Calculated properties

Formula & Symmetry & System & Theory & Remark & Result \\
\hline
Hf₂NbO₈W & Immm, No. 71 & - & GGA-PBEsol & - & formation enthalpy -2.80 eV atom⁻¹ \\
Ca2GaSb & Amm2 & - & GGA-PBE & - & density of states N(E) averaged over approximately E_F ± 0.2 eV 0.648 states/eV per atom; mean Fermi velocity ⟨v_F⟩ 3.456 10⁵ m/s \\
Al₃B₅N₈ & Cm, No. 8 & +1% [100] uniaxial strain & optB88-vdW & doubtful & hole conductivity effective mass (directional harmonic mean) 0.736 m_0 \\
MoS₂Se₂Ti & Pm, No. 6 & lattice fixed to that of WMoS₂Se₂ & optB88-vdW & - & density of states N(E) averaged over approximately E_F ± 0.2 eV 0.643 states/eV per atom \\
ordered W₀.₂₅Mo₀.₇₅O₃ & - & nanosheet, uniaxial ΔL/L_0 = +2% along the in-plane direction orthogonal to a shortest lattice vector & r²SCAN & doubtful & conduction band minimum below the vacuum level 7.99 eV \\
BaCaO₆Ti₂ & I4̄2m, No. 121 & - & rigid-ion Morse (force field) & doubtful & bulk modulus 168 GPa \\
ordered InSe₀.₅S₀.₅ & R3m, No. 160 & -0.75% (0001) biaxial strain & PBE+D3(BJ) & without LO-TO splitting & ω_max(Γ) 267 cm⁻¹ \\
AlInO₆Zn₃ & R3m, No. 160 & - & GGA-PBEsol & - & hole conductivity effective mass (directional harmonic mean) 1.065 m_0 \\
SnTa & P6₃mc, No. 186 & - & SCAN & - & density of states N(E) averaged over approximately E_F ± 0.2 eV 0.799 states/eV per atom \\
alpha-PbO2-type O₂Sn & Pbcn, No. 60 & - & GGA-PBE & doubtful & hole conductivity effective mass (directional harmonic mean) 0.692 m_0 \\
Ni₃Pt & C2/m, No. 12 & +2% [010] uniaxial strain & GGA-PBE & - & density of states N(E) averaged over approximately E_F ± 0.2 eV 1.617 states/eV per atom; spin polarization P close to the Fermi level -68.87 %; largest on-site spin moment 0.697 μB; elastic strain energy 2.563 meV atom⁻¹; uniaxial normal stress (compression negative) 3.300 GPa \\
LuO₄Ta & P2₁, No. 4 & - & PW91 & - & CBM effective mass 1.74 m_0 \\